- CdGeTeO6 [P312]: HSE06 hybrid DFT calculated band gap 3.74 eV
- Nb2Ag [I4/mmm]: r2SCAN+rVV10 average DOS within approximately ±0.2 eV of the Fermi level 0.645 states/eV per atom, Fermi velocity averaged over the Fermi surface 5.590 10⁵ m/s